Computed values

At the TM level, ordered In$_{0.8}$Ga$_{0.2}$Sb (R3m, #160) (remark: doubtful: the cell isn't fully relaxed) shows a theoretical bandgap of 0.0 eV. Experimentally, In0.8Ga0.2Sb (alloy, F-43m) has a band gap of 0.23 eV (polycrystal, 300 K, electrical and optical).
At the HSE06 hybrid DFT level, Al$_3$B$_3$As$_4$Sb$_2$ (P3m1, #156) ((0001) in-plane biaxial strain of -0.75%) shows a theoretical bandgap of 0.0 eV.
At the r2SCAN+rVV10 level, ZnInAlSe$_2$S$_2$ (C2, #5) shows a theoretical bandgap of 2.2 eV.
According to PBEsol+SOC, Ca$_3$Mg$_2$Cu$_2$P$_4$ (P$\bar{3}$m1, #164) has a theoretical bandgap of 0.2 eV.
According to M06-SX, TaZn$_2$Sb (I$\bar{4}$m2, #119) has a theoretical bandgap of 0.0 eV.
According to HSEsol, SbNO (I2$_1$2$_1$2$_1$, #24) has a theoretical bandgap of 2.5 eV.
At the HSE06 hybrid DFT level, low-pressure magnesium boron nitride ((0001) in-plane biaxial strain of -3%) shows a theoretical bandgap of 3.0 eV.
At the HSE12 level, SrPd2SiSb (I4mm) shows a theoretical bandgap of 0.0 eV.
At the r2SCAN meta-GGA level, Li4AgAu3Te4 (C2/m) (remark: doubtful: it relaxed to a cell whose proportions differ from the given one's by over 8%) shows a theoretical bandgap of 1.8 eV.
According to HSE06+D3, LiYCl4 (C2/m) (+1% uniaxial strain along [010]) has a theoretical bandgap of 5.2 eV.
At the HSE06 hybrid DFT level, BeZnTe$_2$ (R3m, #160) shows a theoretical bandgap of 2.6 eV.
At the rVV10 level, indium(III) sulfide (Cm, #8) shows a theoretical bandgap of 0.9 eV. Measurements on In2S3 (β, I41/amd) find a band gap of 2.1 eV (indirect).
At the vdW-DF-cx level, CaAgAsO$_4$ (I$\bar{4}$, #82) (remark: doubtful: it relaxed to a cell whose proportions differ from the given one's by over 8%) shows a theoretical bandgap of 1.5 eV.
At the rMS-RPBEl level, Heusler MnPd$_2$In (at a pressure of 2.5 GPa) shows a theoretical bandgap of 0.0 eV.
At the HSE06 hybrid DFT level, CuPtAl$_2$ (Pmmm, #47) shows a theoretical bandgap of 0.0 eV.
According to CAM-B3LYP, Cs2K2Cd4AsP3 (Cm) (at 1 GPa) has a theoretical bandgap of 3.2 eV.